Simulation summary

rhombohedral Zn3GaCr8S16 (zinc gallium chromium sulfide) in No. 160 / r2SCAN meta-GGA / net magnetization 0.56 T / DOS spin polarization at EF 66 %
FeCoNi2 in I4/mmm / r2SCAN meta-GGA / real part ε1 of the complex permittivity for 633 nm light -4.2 / imaginary part of the relative permittivity at 633 nm 31
rhombohedral TlScS2 (thallium scandium sulfide) in No. 166 / r2SCAN meta-GGA / shortest Sc–S bond length 2.60 angstrom / shortest Tl–S bond length 3.19 angstrom
tetragonal Y2Ir3PtSi4 (yttrium iridium platinum silicide) in No. 115 / r2SCAN meta-GGA / width of the hyperbolic frequency range 0.00 eV / average interband ε₂ between 800 and 2500 nm 37
rhombohedral AgAu4ZnAl2 intermetallic in No. 166 / r2SCAN meta-GGA / (ρλ)_max (worst transport axis) 10.5 ×10⁻¹⁶ Ω m²
orthorhombic TaNb2C2 (tantalum niobium carbide) in No. 71 / r2SCAN meta-GGA / plasma energy 4.49 eV / rms band velocity at the Fermi level 5.47 ×10⁵ m/s / product of electrical resistivity ρ and carrier mean free path λ 14.4 ×10⁻¹⁶ Ω m² / smallest intraband plasma frequency 3.12 eV / maximum plasma energy ħω_p 6.29 eV / product of resistivity and electron mean free path along the most favourable axis 8.02 ×10⁻¹⁶ Ω m²
tetragonal AgNiRhF6 (silver nickel rhodium fluoride) in No. 102 / r²SCAN+U shifted to the HSE06 gap / static index of refraction (electronic only) 1.82 / high-frequency relative permittivity 3.30 / real refractive index (589 nm) 1.93 / long-wavelength Δn 0.029 / birefringence at 589 nm 0.071 / Abbe number Vd 6.0
cubic Ge1 I8 Na6 in No. 225 / r2SCAN meta-GGA / non-SOC r2SCAN band gap 3.14 eV